With ωB97M-V without VV10//ωB97X-D3(BJ), we obtain for gaseous SnH3Et (name: ethyltrihydridotin) (remark: not checked against measurements) a static isotropic electronic polarizability α_iso of 10.2 Å³.
Calculations on gaseous VCl3I (name: trichloroiodovanadium) with ωB97M-V without VV10//ωB97X-D3(BJ) (remark: not checked against measurements) yield a static isotropic electronic polarizability α_iso of 17.7 Å³.
Calculations on gaseous Zn(OH)(dmap) (name: (1-dimethylamino-2-propoxo)(hydroxo)zinc) with ωB97M-V without VV10//ωB97X-D3(BJ) (remark: not checked against measurements) yield a static isotropic electronic polarizability α_iso of 15.0 Å³.
With ωB97M-V without VV10//ωB97X-D3(BJ), we obtain for gaseous ZrHF3 (name: trifluorohydridozirconium) (remark: not checked against measurements) a static isotropic electronic polarizability α_iso of 5.85 Å³.
With ωB97M-V without VV10//ωB97X-D3(BJ), we obtain for gaseous RuOCl4 (name: tetrachlorooxoruthenium) (remark: not checked against measurements) a static isotropic electronic polarizability α_iso of 15.6 Å³.
With ωB97M-V without VV10//ωB97X-D3(BJ), we obtain for gaseous AlCl(SMe) (name: chloro(methanethiolato)aluminium) (remark: not checked against measurements) a static isotropic electronic polarizability α_iso of 12.3 Å³.
With ωB97M-V without VV10//ωB97X-D3(BJ), we obtain for gaseous W(OH)3 (name: trihydroxotungsten) (remark: not checked against measurements; a ground state's spin is unsure) a static isotropic electronic polarizability α_iso of 8.37 Å³.
With ωB97M-V without VV10//ωB97X-D3(BJ), we obtain for gaseous RhMeF2 (name: difluoro(methyl)rhodium) (remark: not checked against measurements) a static isotropic electronic polarizability α_iso of 7.37 Å³.